Computed values

Crystal & Space group & Functional & E$_f$ [eV per atom] \\
\hline
AlGaScZn$_2$ & Imm2 & HSE06 & -0.33 \\
CSnZr$_2$ & R$\bar{3}$m & r2SCAN & -0.86 \\